Au on Hf's site in monoclinic HfO2 in P21/c (net spin 0 μB at charge +1 and 1 μB at charge 0, in a metastable form at charge 0) was studied in HSE (remark: one charge is never the lowest (negative U); from an extrapolated curve; such barriers missed their lab check, and real ones can be far lower), where its electron capture barrier Eb (classical, CCD, initial charge state q = +1) equals 1.73 eV.